Computed values

Within PET-OMAD-S (machine-learned potential), a neutral germanium vacancy in A15 Nb₃Ge (Nb-rich limit, 32-atom supercell) is found to have a defect formation enthalpy ΔHf of 2.89 eV.

A neutral tellurium vacancy in vulcanite CuTe (Pmmn) (Te-rich limit, 32-atom supercell) was studied in r2SCAN+D3(BJ), where its defect formation enthalpy ΔHf equals 1.41 eV.

Within DFT (PBE), a neutral silicon vacancy (site 1 of 2) in GeSi₃O₈ (Cmmm) (relative to the pure elements, supercell of 24 atoms) is found to have a defect formation enthalpy ΔHf of 13.36 eV.

A neutral Pt-on-Y antisite in YPtBi (R3m) (under -1.5% of biaxial strain in the (111) plane, 24-atom cell, from the pure elements) was studied in r2SCAN meta-GGA (remark: doubtful: it includes the strain energy of another functional's geometry), where its defect formation enthalpy ΔHf equals 4.67 eV.

Within DFT-LDA, a neutral germanium-on-silicon antisite (6-fold site) in Ge₃Si₃N₈ (R3̄m) (relative to the pure elements, supercell of 28 atoms) (remark: doubtful: it includes the strain energy of another functional's geometry) is found to have a defect formation enthalpy ΔHf of 2.65 eV.

A neutral lithium-on-gallium antisite in LiAg₂Ga (Fm3̄m) (relative to the pure elements, supercell of 32 atoms) was studied in DFT (PBE) (remark: doubtful: it includes the strain energy of another functional's geometry), where its defect formation enthalpy ΔHf equals -0.01 eV.

Within r2SCAN meta-GGA, a neutral Sb vacancy (next to 4 In) in In4BAs2Sb3 (Cm) (30-atom cell, from the pure elements) (remark: doubtful: it includes the strain energy of another functional's geometry) is found to have a defect formation enthalpy ΔHf of 1.40 eV.

A neutral arsenic vacancy (next to 3 Ga and 1 In) in In₂Ga₂AlAs₅ (Cm) (relative to the pure elements, supercell of 30 atoms) was studied in r2SCAN meta-GGA, where its defect formation enthalpy ΔHf equals 3.26 eV.

Neutral interstitial phosphorus in In₈PSb₇ (P1) (relative to the pure elements, supercell of 32 atoms) was studied in DFT (PBEsol), where its defect formation enthalpy ΔHf equals 1.78 eV.

Within DFT (PBE), a neutral oxygen vacancy in Li₂CuO₂ (Immm) (relative to the pure elements, supercell of 25 atoms) is found to have a defect formation enthalpy ΔHf of 2.35 eV.

Within DFT (PBEsol), a neutral tin vacancy in SnGe₃ (P6₃mc) (Sn-rich limit, 32-atom supercell) (remark: doubtful) is found to have a defect formation enthalpy ΔHf of 2.01 eV.

Within PBE+D2, a neutral nitrogen vacancy (next to 2 Nb and 4 Ti) in TiNbCN (I4̄m2) (relative to the pure elements, supercell of 32 atoms) (remark: doubtful: it includes the strain energy of another functional's geometry) is found to have a defect formation enthalpy ΔHf of 2.46 eV.

A neutral nitrogen vacancy (site 5 of 6) in InGa₅N₆ (P3m1) (relative to the pure elements, supercell of 36 atoms) was studied in DFT (PBE), where its defect formation enthalpy ΔHf equals 3.35 eV.

A neutral tellurium vacancy (site 2 of 4) in BiSbSeTe₂ (Cm) (relative to the pure elements, supercell of 30 atoms) was studied in LAK (remark: doubtful: it includes the strain energy of another functional's geometry), where its defect formation enthalpy ΔHf equals 0.93 eV.

Within DFT (PBEsol), a neutral Sc-on-Ru antisite in ScRu (R-3m) (under +2% of biaxial strain in the (111) plane, 32-atom cell, Sc-rich) is found to have a defect formation enthalpy ΔHf of -0.75 eV.

Within DFT (PBEsol), a neutral silicon vacancy (8-fold site) in C49-TiSi₂ (Si-rich limit, 30-atom supercell) is found to have a defect formation enthalpy ΔHf of 1.55 eV.

Within MACE-MPA-0 (machine-learned potential), a neutral O vacancy (next to 1 Cd and 3 Zn) in MgCdZn2O4 (P3m1) (32-atom cell, from the pure elements) is found to have a defect formation enthalpy ΔHf of 3.91 eV.

Within PET-MAD-S 1.6 (machine-learned potential), a neutral carbon vacancy (next to 6 Ta) in ZrTa₃C₄ (Pm3̄m) (relative to the pure elements, supercell of 32 atoms) is found to have a defect formation enthalpy ΔHf of 0.82 eV.

Within MACE-MPA-0 (machine-learned potential), a neutral tellurium vacancy (site 2 of 2) in Cd₃Se₂Te (P3m1) (relative to the pure elements, supercell of 36 atoms) is found to have a defect formation enthalpy ΔHf of 2.41 eV.

A neutral tellurium-on-selenium antisite (site 1 of 3) in a sheet of InSb₃Se₃Te₃ (relative to the pure elements, supercell of 20 atoms) was studied in optB88-vdW (remark: doubtful: it includes the strain energy of another functional's geometry), where its defect formation enthalpy ΔHf equals 0.38 eV.

Within SevenNet-l3i5 (machine-learned potential), a neutral fluorine vacancy (site 2 of 4) in beta-AlF₃ (F-rich limit, 24-atom supercell) is found to have a defect formation enthalpy ΔHf of 6.77 eV.

Within SevenNet-0 (machine-learned potential), a neutral vacancy (site 2 of 2) in 4H-Ge (relative to the pure elements, supercell of 32 atoms) is found to have a defect formation enthalpy ΔHf of 1.08 eV.

Within r2SCAN meta-GGA, a neutral W-on-Si antisite (next to 4 Ge, 4 Mo, 1 Si and 1 W) in WMoGeSi3 (P4mm) (24-atom cell, from the pure elements) (remark: doubtful: it includes the strain energy of another functional's geometry) is found to have a defect formation enthalpy ΔHf of 4.01 eV.

Within PET-OMat-S (machine-learned potential), a neutral tungsten-on-selenium antisite (site 1 of 3) in NbWSe₃Te (P3m1) (relative to the pure elements, supercell of 24 atoms) (remark: doubtful: it includes the strain energy of another functional's geometry) is found to have a defect formation enthalpy ΔHf of 4.87 eV.